Calculated properties

orthorhombic Ti₅Zr₃PN₇ (C222), middle dopant pair / r²SCAN+rVV10 (remark: doubtful) / binding energy E_b of the defect pair (negative for attraction) 0.635 eV
triclinic MnTi₉Ge₇ (P1), middle dopant pair / HSEsol (remark: doubtful: it includes the strain energy of another functional's geometry) / binding energy E_b of the defect pair (negative for attraction) 0.331 eV